{"formula": "rhombohedral Bi2Se3", "sg": "R-3m", "case": "O on Se's site, on the 6c site with 3 Bi neighbours at a mean 2.85 Å", "xc": "DD-RSH-CAM", "remark": "a lower state may be missing; this method missed its lab check", "stable dopant charge state q (the only one) [e]": 0.00}